[HSE06] ZnMg3Si4N8 [C2, #5]: density = 3.603 g/cc, avg. NN distance rNN = 1.825 Å, a-axis length = 6.427 Å, length of lattice vector b = 8.095 Å, cell length c = 6.426 Å, lattice parameter β (conventional cell) = 90.00 deg
[PET-OMAD-S (machine-learned potential)] AlGa4P4As [I-4m2, #119] (remark: without LO-TO splitting): highest optical phonon frequency at Γ = 444 1/cm